DFT results

compound & symmetry & case & functional & reflectivity at 589 nm [%] & real part of the complex refractive index at 589 nm & optical constant k at λ = 589 nm & real part of the complex refractive index at 193 nm & optical constant k at λ = 193 nm \\
\hline
TaRhAu & I4mm, #107 & -2.4% biaxial strain in the (001) plane & r2SCAN & 43.23 & 4.147 & 1.651 & 1.550 & 2.331 \\